| compound | symmetry | case | functional | remark | result |
|---|---|---|---|---|---|
| the third transition state in the aqueous cleavage of the Si-O bond of SiF3-OSi(OSiH3)3 (a cluster model of SiO2) by HF2⁻ | - | 3 further explicit waters, etchant at 1 mol/L, associative path; at this point: H transfer | B3LYP-D4/C-PCM | - | Si–O distance to the leaving group 1.855 Å; imag. freq. (abs. value) 480 cm-1 |
| monoclinic HfO₂ | P2₁/c | substitutional Sn impurity at the Hf site (Sn(Hf)), charge -1, spin 1/2, about C1 symmetry, nucleus: O with 3 Hf at 2.11 to 2.18 Å, 2.51 Å from the atom with the most spin | HSE | this charge is never the stable one | Fermi contact hyperfine coupling a_iso of ¹⁷O -36.5 MHz; axial component of the ¹⁷O hyperfine tensor, (A∥ − A_iso)/2 -6.35 MHz; nuclear quadrupole coupling constant of ¹⁷O 1.15 MHz; EFG asymmetry (Vxx − Vyy)/Vzz 0.66; net unpaired spin inside the atomic Voronoi polyhedron 0.051 electrons; l = 0 projected spin population in the atom's PAW sphere 0.004 electrons |
| wurtzite AlN with 16.7% Ca and 16.7% Zr on the cation sublattice | - | (0001) film, +2% epitaxial strain, one Al₃₂Ca₈Zr₈N₄₈ SQS supercell | DFT-LDA | the same calculation in r2SCAN+rVV10 missed its lab check | kt^2 24.0 % |
| butanal adsorbed on TiN(111), with a full layer of NH in the places of the next N | - | coverage 1.08 per nm², intact | r2SCAN+rVV10 | an idealized termination | total Bader charge summed over the adsorbate atoms, net of nuclear charge -0.03 e; work function change upon adsorption -0.10 eV |
| an isolated pair of neutral H and Pd atoms | - | lowest electronic state found, relative to the separate atoms | scalar-relativistic r2SCAN | not checked against measurements | potential energy of interaction with the atoms 0.6 Å apart 55.52 eV; potential energy of interaction with the atoms 0.7 Å apart 29.90 eV; potential energy of interaction with the atoms 0.8 Å apart 15.90 eV; potential energy of interaction with the atoms 0.9 Å apart 7.882 eV; potential energy of interaction with the atoms 1 Å apart 3.157 eV; potential energy of interaction with the atoms 1.1 Å apart 0.361 eV |
| initially clean bixbyite In₂O₃(111) after adsorption of 3.4 HCl/nm² | - | A = 1.78 nm² per surface cell | r2SCAN+rVV10 | - | mean Bader charge before modification of surface O bonded to 1 H of the added atoms -1.25 e; mean atoms-in-molecules (AIM) Bader charge after the modification for surface O having 1 added H in its coordination shell -1.27 e; initial mean bond distance to back-bonded In neighbors, intact bonds, for surface O that takes up 1 added H 2.139 Å; mean bond distance from surface O carrying 1 added H to its back-bonded In neighbours, intact bonds, after modification 2.272 Å |
| N-doped amorphous In-Zn-O (one N_O, In:Zn = 1:2) | - | averaged over sites | r²SCAN | a learned potential made the glass; not checked against measurements, and a related check on crystals missed; the RPA puts such levels lower in energy | (+/−) defect level below the bottom of the conduction band 0.33 eV |
| alpha-cristobalite SiO₂ (101) surface carrying 4.9 × 10¹⁴ single silanols/cm² | - | band of the bend of OH bonded to In and Si (one mode per cell) at the reacting site after the step O-H* + InMe3 → O-InMe2* + CH4, A_cell = 1.6 nm² | rev-vdW-DF2 | such values missed their lab check in r2SCAN+rVV10; the product may have lower forms | vibrational frequency in the harmonic approximation 1076 cm-1 |
| elementary step Ti(N(CH₃)₂)2Cl₂* + AlCl₃* → Ti(N(CH₃)₂)2Cl* + AlCl₄* over the Al-terminated (110) surface of Al₃Ti | - | - | rev-vdW-DF2 | this method missed its lab check; further bonds break past the saddle | activation energy relative to the separately adsorbed reactants 0.70 eV |
| single gas-phase pair of neutral Cr and Rb atoms | - | classical trajectories on the repulsive branch of the lowest potential curve found, at the stated c.m. energy | scalar-relativistic MP2 | not checked against measurements; less sure, as one determinant describes the pair poorly | cross section for momentum transfer at an energy of 100 eV 3.99 Å²; cross section for momentum transfer at an energy of 300 eV 2.44 Å²; cross section for momentum transfer at an energy of 1000 eV 1.29 Å²; cross section for momentum transfer at an energy of 3000 eV 0.639 Å² |
| H-decorated O vacancy near the interface of amorphous SiO₂ on amorphous InGaZnO₄ (interface model 2) | - | 0.5 Å deep in a-InGaZnO₄, measured from interface 2 | TASK | one site in one model; shallow levels aren't counted; the passivant doesn't stay bonded at the defect; includes a wider rearrangement of the stack | equilibrium charge state for EF = E_VBM of a-InGaZnO₄ 3 e; stable defect charge for the Fermi level at the bottom of the conduction band of amorphous InGaZnO₄ 1 e |
| a-InZnO (In:Zn = 1:5) | - | O atom (bonded to 1 In and 3 Zn; 3.15 Å from the defect) at an O vacancy holding one H (charge -1; as H on metal; the missing O was bonded to 4 Zn; nearest metals Zn at 1.8 Å, Zn at 1.9 Å, Zn at 2.4 Å, Zn at 2.6 Å and Zn at 3.2 Å) | r²SCAN | not checked against measurements; a learned potential made the glass; it may ionize in a larger cell; metals trap two of the electrons, and in HSE06 such forms are almost never as stable as charge +1; without the cell's charged background, about 0.2 eV higher per unit of positive charge; with the core hole its sign may differ | initial-state contribution to the O 1s binding energy shift from the average over O atoms in the defect-free film 0.18 eV; initial-state O 1s core-level shift (CLS) from the same atom's binding energy in the pristine structure 0.20 eV |
| Cu₂O(100) with a bridging OH density of 5.6 nm⁻², as a model of the native oxide on Cu | - | reaction O-H* + HfCl4 → O-HfCl3* + HCl at a full inhibitor layer of (dimethylamino)trimethylsilane (bound by SiMe3(NMe2) + H* → SiC3H9* + C2H7N; 2.8 per nm²), slab cell with a surface area of 1.43 nm² | r2SCAN+rVV10 | not checked against measurements; the separated products may be too high | ΔE_rxn (separated reactants → separated products) 1.53 eV |
| abstraction reaction IrCl(CO)₃ + H → Ir(CO)₃ + HCl in the gas phase | - | - | r2SCAN-D4//ωB97X-D3(BJ) | the same calculation in ωB97M-V missed its lab check on transition metals' reaction enthalpies; strong spin-orbit coupling is left out | heat of reaction ΔH at 298 K -49.0 kJ mol⁻¹ |
| asymmetric 33° boundary between (1̄ 4̄ 5 14)- and (1̄ 5̄ 6 13)-terminated grains of hcp Ru | - | - | r²SCAN | - | excess volume per unit interface area 0.33 Å; closest Ru-Ru approach 2.29 Å |
| aqueous conversion of [Zr(C3H6NO2)(OH)3(H2O)] (distorted octahedral, singlet, ligand bound by 1 amine N and 1 carboxyl O) to [Zr(C3H7NO2)(OH)4(H2O)] (octahedral, singlet, ligand bound by 1 carboxyl O, protonated at amine N) | - | balanced by liquid water; ligand, in any protonation state: L-alaninate | ωB97M-V/SMD//B3LYP-D4 with no outer waters | not checked against measurements | standard Gibbs energy difference (products − reactants) at 25 °C 20.4 kJ mol⁻¹ |
| clean (111) surface of iridium | - | C atom (in C5H5Co; bonded to H, 2 C and Co; one of 5 alike) of reacted CoCp(CO)2 (split into C5H5Co (on Ir) and 2 × CO (on Ir)), surface concentration Γ = 0.98 nm⁻² | RPBE ΔSCF on r2SCAN+rVV10 geometries | its lab check passed, but had no case like this; other products may be lower | C 1s XPS peak position on a Fermi-referenced binding-energy scale calibrated with one measured line 284.06 eV |
| gas-phase dissociative electron attachment e⁻ + SnCl2(NCMe) → SnCl2⁻ + MeCN | - | NCMe: acetonitrile | PBE0-D3(BJ)//ωB97X-D3(BJ) | not checked against measurements | thermochemical threshold at 0 K -1.00 eV |
| aqueous oxidation of the Si-H bond of Si(SiH3)(CH3)(OH)-H (a cluster model of silicon with carbon) by peracetic acid | - | reactants plus 3 explicit H2O, etchant conc. 1 M, multistep oxidative route | ωB97M-V/SMD//B3LYP-D4 | this method missed its lab check | electronic energy change on forming the reactant complex from the isolated reactants -35.9 kJ mol⁻¹; electronic energy of the Si–O bond-forming first transition state with respect to the separated reactants 32.1 kJ mol⁻¹; electronic energy of the intermediate (IM, adduct) relative to the separated-reactant asymptote 24.9 kJ mol⁻¹; electronic energy of the second transition state relative to the separated reactants (H-O forms, Si-H breaks and O-O breaks) 60.6 kJ/mol; ΔE_elec of the product complex vs. separated reactants -497.8 kJ mol⁻¹ |
| planar-constrained layered hexagonal phase of AlN with 4.17% of the cations replaced by Ca and 4.17% of the anions by O | - | relaxed lattice parameters and positions (zero stress), one Al₄₆Ca₂N₄₆O₂ SQS, no configurational averaging | GGA-PBEsol | not checked against measurements | lattice parameter a 3.321 Å; c-axis lattice parameter 4.195 Å |
| AlAs | - | Cu interstitial (Cuᵢ), 1×10²⁰ cm⁻³ of defects in the +1 charge state, neglecting phonon-carrier scattering | HSE06 (partly with r2SCAN force constants) + T-matrix and Boltzmann transport | the same calculation in r2SCAN missed its lab check on dopants that give free carriers; the defect's scattering is probably a little low | κ_lat at room temperature with defect-induced IFC changes alone (defect mass set to zero) 60.9 W m⁻¹ K⁻¹ |
| an N dangling bond (backed by three Ga) near the interface of Si3N4 on the polar faces of GaN | - | 1.0 Å into the GaN from interface 2, the N face, (000-1), of GaN against Si3N4, total charge +1, reaction: N-H + H on an anion → bare N + H2 | HISS | one path at one site in one model; the bonds that change differ from those named; the end was held apart, and is no minimum; the H2 is bound to the site; a doubtful saddle; no saddle lies above both ends; more than one step, with one saddle converged; a lower spin state wasn't relaxed; not checked against measurements | reverse barrier 0.00 eV |
| gas-phase dissociation Co(MeCp)H → Co(MeCp) + H | - | - | ωB97M-V//ωB97X-D3(BJ) | not checked against measurements | bond dissociation energy D_0 3.03 eV |
| cubic Rh | Fm3̄m | - | RPBE on rescaled r2SCAN geometries | not checked against measurements | bulk Sharvin conductance per unit area in the [001] direction at room temperature 2.33 ×10¹⁵ S/m² |